{"formula": "SmLaSb2Te2", "sg": "P4mm", "case": "+1.5% (100) biaxial strain, out-of-plane dimension fixed", "xc": "GGA-PBEsol", "density of states N(E) averaged over approximately E_F ± 0.2 eV [states/eV per atom]": 1.515, "spin polarisation near the Fermi level [%]": 83.26, "maximum local spin moment [Bohr magnetons]": 5.330, "strain-induced change in total energy [meV/atom]": 4.863, "half-trace of the in-plane stress tensor (compression negative) [GPa]": 1.741}
{"formula": "hcp La", "case": "relaxed from hcp", "experiment": "La (dhcp, P63/mmc): shear modulus 14.9 GPa; La (hexagonal, P63/mmc): Young's modulus 38.4 GPa (298 K)", "xc": "GGA-PBEsol", "density of states N(E) averaged over approximately E_F ± 0.2 eV [states/eV per atom]": 1.829, "avg. Fermi velocity v_F [10⁵ m/s]": 3.585, "G_H [GPa]": 13.03, "polycrystalline Young's modulus (Hill) [GPa]": 33.67, "elastic stiffness constant C11 [GPa]": 47.61, "elastic stiffness constant C12 [GPa]": 10.63}
{"formula": "RuPbS4", "sg": "Cmmm", "case": "same cell size and shape as RuPtS4", "xc": "GGA-PBEsol", "density of states N(E) averaged over approximately E_F ± 0.2 eV [states/eV per atom]": 0.784}
{"formula": "CsCuCl3", "sg": "P63/mmc", "experiment": "CsCuCl3 (hexagonal, P6122): ordered moment 0.58 μB (for Cu, 4.2 K)", "xc": "rev-vdW-DF2+U", "density of states N(E) averaged over approximately E_F ± 0.2 eV [states/eV per atom]": 0.689, "spin polarisation near the Fermi level [%]": -99.83, "maximum local spin moment [Bohr magnetons]": 0.477}
{"formula": "Ge2Al2Se5", "sg": "P-3m1", "xc": "rev-vdW-DF2", "remark": "doubtful", "density of states N(E) averaged over approximately E_F ± 0.2 eV [states/eV per atom]": 0.035}
{"formula": "TaNbC2", "sg": "P4/mmm", "xc": "GGA-PBEsol", "density of states N(E) averaged over approximately E_F ± 0.2 eV [states/eV per atom]": 0.332, "avg. Fermi velocity v_F [10⁵ m/s]": 8.660, "G_H [GPa]": 209.2, "polycrystalline Young's modulus (Hill) [GPa]": 519.0, "elastic stiffness constant C11 [GPa]": 593.7, "elastic stiffness constant C12 [GPa]": 253.0}
{"formula": "Ag3In4Sb", "sg": "Pm", "xc": "PBE+D3(BJ)", "density of states N(E) averaged over approximately E_F ± 0.2 eV [states/eV per atom]": 0.350}
{"formula": "Ga2Al2N3As", "sg": "Cm", "xc": "GGA-PBE", "density of states N(E) averaged over approximately E_F ± 0.2 eV [states/eV per atom]": 0.094}
{"formula": "MoP", "sg": "I41md", "xc": "GGA-PBEsol", "density of states N(E) averaged over approximately E_F ± 0.2 eV [states/eV per atom]": 0.589, "avg. Fermi velocity v_F [10⁵ m/s]": 4.025, "G_H [GPa]": 120.7, "polycrystalline Young's modulus (Hill) [GPa]": 310.1, "elastic stiffness constant C11 [GPa]": 406.4, "elastic stiffness constant C12 [GPa]": 180.8}
{"formula": "L12 Ag3Au", "xc": "WC", "density of states N(E) averaged over approximately E_F ± 0.2 eV [states/eV per atom]": 0.262}
{"formula": "famatinite Cu3SbS4", "sg": "I-42m", "case": "under biaxial strain of +3% in the (100) plane", "xc": "DFT-LDA", "density of states N(E) averaged over approximately E_F ± 0.2 eV [states/eV per atom]": 0.300, "strain-induced change in total energy [meV/atom]": 9.013, "half-trace of the in-plane stress tensor (compression negative) [GPa]": 2.511}
{"formula": "SrPb", "sg": "Cmcm", "case": "[100] axis strained uniaxially by +2%", "xc": "PBE+D3", "density of states N(E) averaged over approximately E_F ± 0.2 eV [states/eV per atom]": 0.437, "avg. Fermi velocity v_F [10⁵ m/s]": 4.401, "strain-induced change in total energy [meV/atom]": 2.042, "uniaxial normal stress (compression negative) [GPa]": 0.966}
{"formula": "GePb5", "sg": "P3m1", "xc": "DFT-LDA", "density of states N(E) averaged over approximately E_F ± 0.2 eV [states/eV per atom]": 0.268}
{"formula": "SbGa2P2As", "sg": "Imm2", "case": "under biaxial strain of -3% in the (100) plane", "xc": "GGA-PBE", "density of states N(E) averaged over approximately E_F ± 0.2 eV [states/eV per atom]": 0.180, "strain-induced change in total energy [meV/atom]": 17.57, "half-trace of the in-plane stress tensor (compression negative) [GPa]": -4.005}
{"formula": "Pt3Hg3Sn2", "sg": "Pm", "xc": "GGA-PBEsol", "density of states N(E) averaged over approximately E_F ± 0.2 eV [states/eV per atom]": 0.339}
{"formula": "Sc3RuC4", "sg": "Immm", "xc": "r²SCAN", "density of states N(E) averaged over approximately E_F ± 0.2 eV [states/eV per atom]": 0.321}